First-principles data

Within PBEsol, In2TeS (P21/m) is found to have a ρ<sub>calc</sub> of 5.843 g/cm3, an average nearest-neighbor distance ⟨d<sub>NN</sub>⟩ of 2.750 Å, a cell length a of 8.011 Å, a cell length b of 6.816 Å, a unit cell dimension c of 8.105 Å and a lattice parameter β (conventional cell) of 90.72 degrees.
Within PBE+D3(BJ), SSeTa (P2<sub>1</sub>/m) is found to have a ρ<sub>calc</sub> of 7.922 g/cm3 and an average nearest-neighbor distance ⟨d<sub>NN</sub>⟩ of 2.504 Å.